First-principles data

cubic BaF2 by AFQMC on cohesion (with the RPA's size correction) → cohesive energy from auxiliary-field quantum Monte Carlo 5.356 eV/atom, correlation fraction of the cohesive energy (E_coh^corr/E_coh) 25 %; vs measured: cohesive energy 5.31 eV per atom (heats of formation)
HgCdSeS (R3m) by AFQMC on cohesion (with the RPA's size correction) → cohesive energy from auxiliary-field quantum Monte Carlo 2.326 eV/atom, correlation fraction of the cohesive energy (E_coh^corr/E_coh) 48 %
orthorhombic MgSiN2 by AFQMC on cohesion (with the RPA's size correction) → cohesive energy from auxiliary-field quantum Monte Carlo 5.39 eV/atom, correlation fraction of the cohesive energy (E_coh^corr/E_coh) 36.6 %
ZnAl2Se2S2 (C2) by AFQMC on cohesion (with the RPA's size correction) → cohesive energy from auxiliary-field quantum Monte Carlo 3.96 eV/atom, correlation fraction of the cohesive energy (E_coh^corr/E_coh) 35 %